{"compound": "K3TaPo3Se", "space_group": "No. 160", "method": "r²SCAN+rVV10", "absolute value of the nuclear quadrupole coupling constant of tantalum [MHz]": 308, "maximum tantalum nuclear quadrupole resonance (NQR) frequency [MHz]": 65.9, "main component V_zz of the EFG tensor at Po [×10²¹ V/m²]": 12.7, "polonium electric field gradient (EFG) asymmetry parameter": 0.83, "main component V_zz of the EFG tensor at Se [×10²¹ V/m²]": -2.39, "selenium electric field gradient (EFG) asymmetry parameter": 0.00}
{"compound": "MnTaSe4", "space_group": "No. 10", "method": "r²SCAN+rVV10", "absolute value of the nuclear quadrupole coupling constant of tantalum [MHz]": 1131, "maximum tantalum nuclear quadrupole resonance (NQR) frequency [MHz]": 235}
{"compound": "LaInS2", "space_group": "No. 160", "method": "r²SCAN+rVV10", "absolute value of the nuclear quadrupole coupling constant of indium [MHz]": 65.5, "maximum indium nuclear quadrupole resonance (NQR) frequency [MHz]": 10.9}
{"compound": "Ti2MoSn", "space_group": "P4/mmm", "method": "r²SCAN", "absolute value of the nuclear quadrupole coupling constant of molybdenum [MHz]": 3.21, "maximum molybdenum nuclear quadrupole resonance (NQR) frequency [MHz]": 0.964, "main component V_zz of the EFG tensor at Sn [×10²¹ V/m²]": 3.85, "tin electric field gradient (EFG) asymmetry parameter": 0.00}